adsorbed MoCl₅ on Mo(111); detailed balance with unit sticking on optB88-vdW//rev-vdW-DF2 (remark: the same calculation in rev-vdW-DF2 missed its lab check on binding energies; some starts fell apart, so it may be short-lived); log10(k_des/s⁻¹) at 200 °C -53.8; log10(k_des/s⁻¹) at 300 °C -41.3; log10(k_des/s⁻¹) at 400 °C -32.5